{"formula": "a Σ11(332) grain boundary in Cu", "xc": "r2SCAN (VASP, on a learned potential's structure, cutoff ev: 450, mesh ang: 45)", "E_GB [J/m²]": 0.793}